Calculated properties

formula & system & method & remark & C_Q (e²qQ/h) of ¹⁷O [MHz] \\
\hline
amorphous InGaZnO_x (In/Ga/Zn molar ratio 3/1/2) & O atom (bonded to 2 In and 2 Zn at 1.98 to 2.21 Å) (the higher in coupling of 2 such), melt-quench model no. 2, without defects & LAK on r²SCAN geometries & such values missed their lab check; a learned potential made the glass; the sign means little, as η is near 1 & -1.85 \\